DFT results

[LDA] monoclinic Br₂Cl₂MgMn (C2/m): net moment = 0.83 μB/atom
[PBEsol] ReTe₂, two-dimensional structure, at the lattice parameters of WTe₂: net moment = 0.28 μB/atom
[r2SCAN] cubic FeO₆Sr₂Ti (Fm3̄m): net moment = 0.40 μB/atom
[LDA] hexagonal AsBi₂In₂Ti (P6̄m2), at 1 gigapascals: net moment = 0.18 μB/atom
[PBEsol] Te₂V, two-dimensional structure (remark: doubtful): net moment = 0.15 μB/atom
[r2SCAN] CoNiCu2 (P4mm): net moment = 0.57 μB/atom
[PBE] trigonal Co₃Fe₂Ni (P3m1), +1.5% (112̄0) biaxial strain: net moment = 1.80 μB/atom
[WC] MoSeTe₃V, two-dimensional structure: net moment = 0.16 μB/atom
[PBEsol] rhombohedral Co₃Ge₄Mo (R3): net moment = 0.06 μB/atom
[r2SCAN] tetragonal CaO₆Ru₂Sr (I4̄2m), -2.4% biaxial (001) strain at constant perpendicular cell length: net moment = 0.40 μB/atom
[PBE+U] orthorhombic LiO₄V₂ (Imma): net moment = 0.43 μB/atom
[LDA] MnFe2Co (P2/m): net moment = 1.86 μB/atom
[r2SCAN] orthorhombic Mn₃PtZn₄ (Cmmm), in the ferromagnetic phase: net moment = 1.39 μB/atom
[LDA] tetragonal LiO₂V (I4₁/amd): net moment = 0.00 μB/atom
[PBE+U] trigonal CuF₆SrV (P3̄1c): net moment = 0.22 μB/atom
[vdW-DF-C09] tetrataenite (FeNi): net moment = 1.64 μB/atom; vs lab value: Fe0.5Ni0.5 (alloy, Fm-3m): saturation moment per atom = 1.56 μB (single crystal, 300 K, disordered, volume magnetization)